r2SCAN+rVV10 predicts that CsCuAu2S2 (C2/m, no. 12) has a density of 6.68 g/cm³, an energy above competing phases of 10 meV/atom and a cohesive energy of 3.67 eV/atom.
r2SCAN+rVV10 predicts that CuFeO(PO4) (C2/c) has a density of 4.40 g/cm³, an energy above competing phases of 34 meV/atom and a cohesive energy of 5.16 eV/atom.
r²SCAN gives KCrTe2 (R3m, no. 160) a density of 4.83 g/cm³, an energy above competing phases of -34 meV/atom and a cohesive energy of 3.03 eV/atom.
r²SCAN gives PaCu2Ge2 (C2/m) a density of 9.88 g/cm³, a cohesive energy of 4.72 eV/atom and a states at Fermi level of 0.356 per eV per atom.
r2SCAN+rVV10 gives Li2Mg4NiMnO8 (C2/m, no. 12) a density of 4.23 g/cm³, an energy above competing phases of 107 meV/atom and a cohesive energy of 5.03 eV/atom.
r²SCAN predicts that Na2CdS2 (C2/c, no. 15) has a density of 3.05 g/cm³, an energy above competing phases of 31 meV/atom and a cohesive energy of 2.91 eV/atom.
r²SCAN gives In6ReO12 (R-3) a density of 7.58 g/cm³, an energy above competing phases of 43 meV/atom and a cohesive energy of 4.74 eV/atom.
r2SCAN+U gives CoFeVO5 (P-1, no. 2) a density of 4.53 g/cm³ and an energy above competing phases of 9 meV/atom.